First-principles data

At the DFT-r2SCAN level, Co4Pt5(100) surface (I4/mmm) (outermost layer a half-occupied layer of Co2Pt, subsurface 3 Pt) shows a work function φ of 4.91 eV.

At the r2SCAN+U level, a randomly substituted solid solution of Ca0.375Sr0.625V4O9 (P4/n) shows a mean magnitude of ms(V) inside atomic spheres of 0.70 μ_B.

According to DD-RSH-CAM, Pb-site Tl (Tl_Pb) in PbTiO3 (C2/c) has a charge-state transition level (+1/-1) referenced to the VBM of 1.49 eV and a charge-state transition level (+1/-1) under the CBM of 3.26 eV.

At the DFT-r2SCAN level, MgZnS2(110) surface (Pna21) (outermost layer MgS, subsurface MgS, from the bulk band edges) shows an E_vac − E_VBM of 6.24 eV.

At the DFT-r2SCAN level, Be2Ge2AsP3(001) surface (C2) (outermost layer a half-occupied layer of As, subsurface Be, from the bulk band edges) shows an EA of 3.80 eV.

According to r2SCAN+rVV10, the (110) surface of rock-salt SrSe (Fm-3m) (ending in SrSe over SrSe, from the bulk band edges) has an E_vac − E_VBM of 4.83 eV.

At the r2SCAN with HSE06 band edges level, a Ca interstitial (Ca_i) in Ca4NiO6 (R-3c) (remark: further charges may be stable) shows a charge-state transition level (+2/+1) referenced to the VBM of 1.87 eV and a charge-state transition level (+2/+1) under the CBM of 1.17 eV.

At the r2SCAN+rVV10 level, Sr2PdSb2(001) surface (C2/m) (outermost layer Sb, subsurface Sr) shows a surface formation energy of 0.73 J/m2.

According to r2SCAN with HSE06 band edges, YInF6 (Fm-3m) (remark: only lower bounds) has an EC − EF at the n-type dopability limit of 1.34 eV.

At the DFT-HSE06 level, Sc on Hf's site next to Sc on Hf's site in monoclinic HfO2 (P21/c) shows a metastable charge-state transition level (0/-1) referenced to the VBM of 1.55 eV, a metastable charge-state transition level (0/-1) under the CBM of 4.14 eV, a metastable charge-state transition level (-1/-2) referenced to the VBM of 0.96 eV and a metastable charge-state transition level (-1/-2) under the CBM of 4.73 eV.

According to DFT-HSE06, Ti-site Nb (Nb_Ti) in alpha-Bi2Ti4O11 (8f (0.05, 0.25, 0.64)) (remark: further charges may be stable) has a charge-state transition level (+1/-1) referenced to the VBM of 3.51 eV and a charge-state transition level (+1/-1) under the CBM of 0.09 eV.

At the DFT-r2SCAN level, a neutral C vacancy in Ti5NbC6 (C2/m) (site 4i at 0.25 0 0.75, C-rich) shows an E_f of 0.57 eV.